Simulation summary

- Ho1 Ir1 Si3 in No. 107, holes: HSE06 thermoelectric power (TEP) at 600 K with doping of 1e+18 per cubic centimetre 3 uV/K, thermoelectric power (TEP) at 600 K with doping of 1e+19 per cubic centimetre 3 uV/K, thermoelectric power (TEP) at 600 K with doping of 1e+20 per cubic centimetre 3 uV/K, thermoelectric power (TEP) at 600 K with doping of 1e+21 per cubic centimetre 2 uV/K
- BaPdTe in I41md, holes: HSE06+SOC thermoelectric power (TEP) at 600 K with doping of 1e+18 per cubic centimetre 630 uV/K, thermoelectric power (TEP) at 600 K with doping of 1e+19 per cubic centimetre 433 uV/K, thermoelectric power (TEP) at 600 K with doping of 1e+20 per cubic centimetre 243 uV/K, thermoelectric power (TEP) at 600 K with doping of 1e+21 per cubic centimetre 92 uV/K
- Al2Se5 in C2/m, electrons: r2SCAN+SOC thermoelectric power (TEP) at 600 K with doping of 1e+18 per cubic centimetre -583 uV/K, thermoelectric power (TEP) at 600 K with doping of 1e+19 per cubic centimetre -386 uV/K, thermoelectric power (TEP) at 600 K with doping of 1e+20 per cubic centimetre -200 uV/K, thermoelectric power (TEP) at 600 K with doping of 1e+21 per cubic centimetre -35 uV/K
- Cd1 Mg1 S2 in No. 115, electrons: HSE06+SOC thermoelectric power (TEP) at 600 K with doping of 1e+18 per cubic centimetre -397 uV/K, thermoelectric power (TEP) at 600 K with doping of 1e+19 per cubic centimetre -207 uV/K, thermoelectric power (TEP) at 600 K with doping of 1e+20 per cubic centimetre -68 uV/K
- F5 O1 Sn2 in No. 12, holes: HSE06+SOC thermoelectric power (TEP) at 600 K with doping of 1e+18 per cubic centimetre 762 uV/K, thermoelectric power (TEP) at 600 K with doping of 1e+19 per cubic centimetre 564 uV/K, thermoelectric power (TEP) at 600 K with doping of 1e+20 per cubic centimetre 366 uV/K, thermoelectric power (TEP) at 600 K with doping of 1e+21 per cubic centimetre 165 uV/K
- m-Li$_2$ZrO$_3$, electrons: r2SCAN+SOC thermoelectric power (TEP) at 600 K with doping of 1e+18 per cubic centimetre -596 uV/K, thermoelectric power (TEP) at 600 K with doping of 1e+19 per cubic centimetre -400 uV/K, thermoelectric power (TEP) at 600 K with doping of 1e+20 per cubic centimetre -217 uV/K, thermoelectric power (TEP) at 600 K with doping of 1e+21 per cubic centimetre -99 uV/K
- As4 Be1 Cd1 Si2 in No. 82, holes: r2SCAN+SOC thermoelectric power (TEP) at 600 K with doping of 1e+18 per cubic centimetre 578 uV/K, thermoelectric power (TEP) at 600 K with doping of 1e+19 per cubic centimetre 385 uV/K, thermoelectric power (TEP) at 600 K with doping of 1e+20 per cubic centimetre 218 uV/K, thermoelectric power (TEP) at 600 K with doping of 1e+21 per cubic centimetre 104 uV/K
- Ag6 Cr1 O8 Si1 in No. 141, holes: r2SCAN+SOC (remark: The undoped crystal's own electrons and holes change the coefficient by 10 μV/K or more up to 10²⁰ per cm³ at 300 K, up to 10²⁰ at 600 K and up to 10²¹ at 900 K, and the second set's often at heavier doping and lower temperature too. Those values, of which some even have their sign reversed, hang on the gap, and on giving electrons and holes the same relaxation time. r2SCAN can close a real gap. HSE06 gives these bands a gap of 0.68 eV) thermoelectric power (TEP) at 600 K with doping of 1e+18 per cubic centimetre -44 uV/K, thermoelectric power (TEP) at 600 K with doping of 1e+19 per cubic centimetre -40 uV/K, thermoelectric power (TEP) at 600 K with doping of 1e+20 per cubic centimetre -4 uV/K, thermoelectric power (TEP) at 600 K with doping of 1e+21 per cubic centimetre 55 uV/K
- Ho1 Se2 in No. 129, electrons: r2SCAN+SOC (remark: The undoped crystal's own electrons and holes change the coefficient by 10 μV/K or more up to 10²¹ per cm³ at 300 K, up to 10²¹ at 600 K and up to 10²¹ at 900 K, and the second set's often at heavier doping and lower temperature too. Those values, of which some even have their sign reversed, hang on the overlap, and on giving electrons and holes the same relaxation time. r2SCAN can close a real gap) thermoelectric power (TEP) at 600 K with doping of 1e+18 per cubic centimetre 1 uV/K, thermoelectric power (TEP) at 600 K with doping of 1e+19 per cubic centimetre 1 uV/K, thermoelectric power (TEP) at 600 K with doping of 1e+20 per cubic centimetre 1 uV/K, thermoelectric power (TEP) at 600 K with doping of 1e+21 per cubic centimetre 2 uV/K
- Ca1 Ga2 Mg2 N4 in No. 8, holes: r2SCAN+SOC thermoelectric power (TEP) at 600 K with doping of 1e+18 per cubic centimetre 807 uV/K, thermoelectric power (TEP) at 600 K with doping of 1e+19 per cubic centimetre 608 uV/K, thermoelectric power (TEP) at 600 K with doping of 1e+20 per cubic centimetre 410 uV/K, thermoelectric power (TEP) at 600 K with doping of 1e+21 per cubic centimetre 214 uV/K
- As2 Mg3 O8 in No. 14, electrons: r2SCAN+SOC thermoelectric power (TEP) at 600 K with doping of 1e+18 per cubic centimetre -484 uV/K, thermoelectric power (TEP) at 600 K with doping of 1e+19 per cubic centimetre -289 uV/K, thermoelectric power (TEP) at 600 K with doping of 1e+20 per cubic centimetre -117 uV/K
- B3 O9 Rb1 Sr4 in No. 40, holes: HSE06+SOC (remark: The holes are so heavy that they may hop rather than move in bands, which the calculation assumes) thermoelectric power (TEP) at 600 K with doping of 1e+18 per cubic centimetre 753 uV/K, thermoelectric power (TEP) at 600 K with doping of 1e+19 per cubic centimetre 554 uV/K, thermoelectric power (TEP) at 600 K with doping of 1e+20 per cubic centimetre 356 uV/K, thermoelectric power (TEP) at 600 K with doping of 1e+21 per cubic centimetre 152 uV/K
- delafossite LuAgO$_2$, electrons: HSE06+SOC thermoelectric power (TEP) at 600 K with doping of 1e+18 per cubic centimetre -517 uV/K, thermoelectric power (TEP) at 600 K with doping of 1e+19 per cubic centimetre -321 uV/K, thermoelectric power (TEP) at 600 K with doping of 1e+20 per cubic centimetre -143 uV/K, thermoelectric power (TEP) at 600 K with doping of 1e+21 per cubic centimetre -41 uV/K
- Bi2 Li3 Y1 in No. 164, holes: r2SCAN+SOC (remark: The undoped crystal's own electrons and holes change the coefficient by 10 μV/K or more up to 10²⁰ per cm³ at 300 K, up to 10²⁰ at 600 K and up to 10²⁰ at 900 K, and the second set's often at heavier doping and lower temperature too. Those values, of which some even have their sign reversed, hang on the overlap, and on giving electrons and holes the same relaxation time. r2SCAN can close a real gap. HSE06 gives these bands no gap) thermoelectric power (TEP) at 600 K with doping of 1e+18 per cubic centimetre -24 uV/K, thermoelectric power (TEP) at 600 K with doping of 1e+19 per cubic centimetre -23 uV/K, thermoelectric power (TEP) at 600 K with doping of 1e+20 per cubic centimetre -6 uV/K, thermoelectric power (TEP) at 600 K with doping of 1e+21 per cubic centimetre 30 uV/K
- O1 Sn1 in No. 29, electrons: r2SCAN+SOC thermoelectric power (TEP) at 600 K with doping of 1e+18 per cubic centimetre -619 uV/K, thermoelectric power (TEP) at 600 K with doping of 1e+19 per cubic centimetre -422 uV/K, thermoelectric power (TEP) at 600 K with doping of 1e+20 per cubic centimetre -237 uV/K, thermoelectric power (TEP) at 600 K with doping of 1e+21 per cubic centimetre -100 uV/K
- As2 K2 Ni1 in No. 63, electrons: r2SCAN+SOC (remark: The undoped crystal's own electrons and holes change the coefficient by 10 μV/K or more up to 10¹⁸ per cm³ at 300 K, up to 10¹⁹ at 600 K and up to 10²⁰ at 900 K, and the second set's often at heavier doping and lower temperature too. Those values hang on the gap, and on giving electrons and holes the same relaxation time. r2SCAN usually makes a gap too narrow. HSE06 gives these bands a gap of 1.41 eV) thermoelectric power (TEP) at 600 K with doping of 1e+18 per cubic centimetre -221 uV/K, thermoelectric power (TEP) at 600 K with doping of 1e+19 per cubic centimetre -281 uV/K, thermoelectric power (TEP) at 600 K with doping of 1e+20 per cubic centimetre -246 uV/K, thermoelectric power (TEP) at 600 K with doping of 1e+21 per cubic centimetre -110 uV/K
- CaSn5Se6 in C2/m, electrons: HSE06+SOC thermoelectric power (TEP) at 600 K with doping of 1e+18 per cubic centimetre -354 uV/K, thermoelectric power (TEP) at 600 K with doping of 1e+19 per cubic centimetre -301 uV/K, thermoelectric power (TEP) at 600 K with doping of 1e+20 per cubic centimetre -147 uV/K, thermoelectric power (TEP) at 600 K with doping of 1e+21 per cubic centimetre -47 uV/K
- B2 CsAu, holes: r2SCAN+SOC thermoelectric power (TEP) at 600 K with doping of 1e+18 per cubic centimetre 392 uV/K, thermoelectric power (TEP) at 600 K with doping of 1e+19 per cubic centimetre 205 uV/K, thermoelectric power (TEP) at 600 K with doping of 1e+20 per cubic centimetre 72 uV/K
- Ba1 Ge1 O4 Sr1 in No. 19, electrons: HSE06+SOC thermoelectric power (TEP) at 600 K with doping of 1e+18 per cubic centimetre -464 uV/K, thermoelectric power (TEP) at 600 K with doping of 1e+19 per cubic centimetre -269 uV/K, thermoelectric power (TEP) at 600 K with doping of 1e+20 per cubic centimetre -103 uV/K
- Cu2HgGeTe2Se2 in C2, holes: r2SCAN+SOC (remark: The undoped crystal's own electrons and holes change the coefficient by 10 μV/K or more up to 10¹⁹ per cm³ at 300 K, up to 10²⁰ at 600 K and up to 10²⁰ at 900 K, and the second set's often at heavier doping and lower temperature too. Those values, of which some even have their sign reversed, hang on the overlap, and on giving electrons and holes the same relaxation time. r2SCAN can close a real gap. HSE06 gives these bands a gap of 0.34 eV) thermoelectric power (TEP) at 600 K with doping of 1e+18 per cubic centimetre -64 uV/K, thermoelectric power (TEP) at 600 K with doping of 1e+19 per cubic centimetre -39 uV/K, thermoelectric power (TEP) at 600 K with doping of 1e+20 per cubic centimetre 124 uV/K, thermoelectric power (TEP) at 600 K with doping of 1e+21 per cubic centimetre 90 uV/K
- BiInSe2 in R3m, holes: HSE06+SOC thermoelectric power (TEP) at 600 K with doping of 1e+18 per cubic centimetre 95 uV/K, thermoelectric power (TEP) at 600 K with doping of 1e+19 per cubic centimetre 263 uV/K, thermoelectric power (TEP) at 600 K with doping of 1e+20 per cubic centimetre 181 uV/K, thermoelectric power (TEP) at 600 K with doping of 1e+21 per cubic centimetre 80 uV/K
- As4 Ca5 in No. 64, holes: r2SCAN+SOC (remark: The undoped crystal's own electrons and holes change the coefficient by 10 μV/K or more up to 10¹⁹ per cm³ at 600 K and up to 10²⁰ at 900 K, and the second set's often at heavier doping and lower temperature too. Those values, of which some even have their sign reversed, hang on the gap, and on giving electrons and holes the same relaxation time. r2SCAN usually makes a gap too narrow. HSE06 gives these bands a gap of 0.80 eV) thermoelectric power (TEP) at 600 K with doping of 1e+18 per cubic centimetre 60 uV/K, thermoelectric power (TEP) at 600 K with doping of 1e+19 per cubic centimetre 322 uV/K, thermoelectric power (TEP) at 600 K with doping of 1e+20 per cubic centimetre 181 uV/K, thermoelectric power (TEP) at 600 K with doping of 1e+21 per cubic centimetre 54 uV/K
- Zn(N3)2 in P21/c, holes: HSE06+SOC thermoelectric power (TEP) at 600 K with doping of 1e+18 per cubic centimetre 756 uV/K, thermoelectric power (TEP) at 600 K with doping of 1e+19 per cubic centimetre 558 uV/K, thermoelectric power (TEP) at 600 K with doping of 1e+20 per cubic centimetre 360 uV/K, thermoelectric power (TEP) at 600 K with doping of 1e+21 per cubic centimetre 167 uV/K
- Bi2 Mg1 O6 Pt1 in No. 14, electrons: HSE06+SOC thermoelectric power (TEP) at 600 K with doping of 1e+18 per cubic centimetre -645 uV/K, thermoelectric power (TEP) at 600 K with doping of 1e+19 per cubic centimetre -447 uV/K, thermoelectric power (TEP) at 600 K with doping of 1e+20 per cubic centimetre -256 uV/K, thermoelectric power (TEP) at 600 K with doping of 1e+21 per cubic centimetre -101 uV/K
- layered perovskite Sr$_2$Nb$_2$O$_7$ in No. 36, electrons: HSE06+SOC thermoelectric power (TEP) at 600 K with doping of 1e+18 per cubic centimetre -634 uV/K, thermoelectric power (TEP) at 600 K with doping of 1e+19 per cubic centimetre -436 uV/K, thermoelectric power (TEP) at 600 K with doping of 1e+20 per cubic centimetre -245 uV/K, thermoelectric power (TEP) at 600 K with doping of 1e+21 per cubic centimetre -105 uV/K
- P3 Tc2 in No. 12, holes: HSE06+SOC thermoelectric power (TEP) at 600 K with doping of 1e+18 per cubic centimetre 4 uV/K, thermoelectric power (TEP) at 600 K with doping of 1e+19 per cubic centimetre 4 uV/K, thermoelectric power (TEP) at 600 K with doping of 1e+20 per cubic centimetre 4 uV/K, thermoelectric power (TEP) at 600 K with doping of 1e+21 per cubic centimetre 4 uV/K
- Ca3 O4 Zn1 in No. 31, electrons: HSE06+SOC thermoelectric power (TEP) at 600 K with doping of 1e+18 per cubic centimetre -472 uV/K, thermoelectric power (TEP) at 600 K with doping of 1e+19 per cubic centimetre -278 uV/K, thermoelectric power (TEP) at 600 K with doping of 1e+20 per cubic centimetre -109 uV/K
- Sr2TiO4 in P21/c, holes: HSE06+SOC (remark: The holes are so heavy that they may hop rather than move in bands, which the calculation assumes) thermoelectric power (TEP) at 600 K with doping of 1e+18 per cubic centimetre 778 uV/K, thermoelectric power (TEP) at 600 K with doping of 1e+19 per cubic centimetre 579 uV/K, thermoelectric power (TEP) at 600 K with doping of 1e+20 per cubic centimetre 381 uV/K, thermoelectric power (TEP) at 600 K with doping of 1e+21 per cubic centimetre 186 uV/K
- Ba3 Mg1 Nb2 O9 in No. 164, holes: r2SCAN+SOC thermoelectric power (TEP) at 600 K with doping of 1e+18 per cubic centimetre 809 uV/K, thermoelectric power (TEP) at 600 K with doping of 1e+19 per cubic centimetre 611 uV/K, thermoelectric power (TEP) at 600 K with doping of 1e+20 per cubic centimetre 412 uV/K, thermoelectric power (TEP) at 600 K with doping of 1e+21 per cubic centimetre 215 uV/K
- pyrochlore Y$_2$Ti$_2$O$_7$ in No. 227, electrons: r2SCAN+SOC thermoelectric power (TEP) at 600 K with doping of 1e+18 per cubic centimetre -731 uV/K, thermoelectric power (TEP) at 600 K with doping of 1e+19 per cubic centimetre -534 uV/K, thermoelectric power (TEP) at 600 K with doping of 1e+20 per cubic centimetre -342 uV/K, thermoelectric power (TEP) at 600 K with doping of 1e+21 per cubic centimetre -185 uV/K
- Au2 Ba1 S3 Se1 Sn1 in No. 1, holes: r2SCAN+SOC (remark: The undoped crystal's own electrons and holes change the coefficient by 10 μV/K or more up to 10¹⁸ per cm³ at 900 K, and the second set's often at heavier doping and lower temperature too. Those values hang on the gap, and on giving electrons and holes the same relaxation time. r2SCAN usually makes a gap too narrow. HSE06 gives these bands a gap of 1.42 eV) thermoelectric power (TEP) at 600 K with doping of 1e+18 per cubic centimetre 536 uV/K, thermoelectric power (TEP) at 600 K with doping of 1e+19 per cubic centimetre 339 uV/K, thermoelectric power (TEP) at 600 K with doping of 1e+20 per cubic centimetre 155 uV/K, thermoelectric power (TEP) at 600 K with doping of 1e+21 per cubic centimetre 38 uV/K
- Hg2SnSiP4 in I-4, holes: r2SCAN+SOC (remark: The undoped crystal's own electrons and holes change the coefficient by 10 μV/K or more up to 10¹⁸ per cm³ at 900 K, and the second set's often at heavier doping and lower temperature too. Those values hang on the gap, and on giving electrons and holes the same relaxation time. r2SCAN usually makes a gap too narrow. HSE06 gives these bands a gap of 1.17 eV) thermoelectric power (TEP) at 600 K with doping of 1e+18 per cubic centimetre 647 uV/K, thermoelectric power (TEP) at 600 K with doping of 1e+19 per cubic centimetre 450 uV/K, thermoelectric power (TEP) at 600 K with doping of 1e+20 per cubic centimetre 260 uV/K, thermoelectric power (TEP) at 600 K with doping of 1e+21 per cubic centimetre 106 uV/K